KCl₂ (potassium chloride) (space group #139); RS-DDH+SOC; calculated direct band gap 5.077 eV
MgZr₃O (magnesium zirconium oxide) (space group #221); MS-PBEl; mean atomic volume 18.4 Å^3/atom
Al₄Se₃SH₄ (space group #1); r2SCAN+D3(BJ) (remark: doubtful: the cell and its end members may not have kept one structure); ΔE_mix vs. P1 AlSeH and P1 AlSH 3.477 meV per atom
B₂Al₄Sb₅As (space group #156); hybrid DFT (HSE06); CBM effective mass 0.15 mₑ
ZnTiF₆ (zinc titanium fluoride) (space group #225), +3% (001) biaxial strain, out-of-plane dimension fixed; DFT (r2SCAN); lowest zone-center optical phonon frequency (negative if imaginary) 59.90 cm-1; orientationally averaged electronic relative permittivity εr,∞ 2.331; long-wavelength refractive index n∞ averaged over polarisation directions 1.527; birefringence Δn (ne − no) -0.004
ordered KMg₀.₅Zn₀.₅F₃ (space group #225); DFT-PBEsol; orientationally averaged electronic relative permittivity εr,∞ 2.229; average κL at 300 K 3.030 W/m-K; average κL at 300 K (isotopically pure) 3.039 W/m-K; long-wavelength refractive index n∞ averaged over polarisation directions 1.493; birefringence Δn (ne − no) 0.000
LuSnSbO₆ (space group #149); vdW-DF2 (remark: doubtful); directional harmonic mean hole mass ⟨1/mh*⟩⁻¹ 3.698 mₑ
ordered Lu₂S₂Te₀.₅Se₀.₅ (space group #12); DFT (r2SCAN); lowest zone-center optical phonon frequency (negative if imaginary) 22.85 cm-1
CsKTe (cesium potassium telluride) (space group #129); DSH; calculated direct band gap 3.630 eV
intermetallic Mg₄AlSn (space group #123); vdW-DF2 (remark: without LO-TO splitting); highest-frequency Γ mode without LO–TO splitting 245 cm-1
ordered PtGeTe₀.₅S₀.₅ (space group #4), at 5 GPa; AM05; mean atomic volume 18.3 Å^3/atom
intermetallic MgLa₂Y (space group #99); DFT-PBEsol; Debye characteristic temperature from elastic data 211.4 K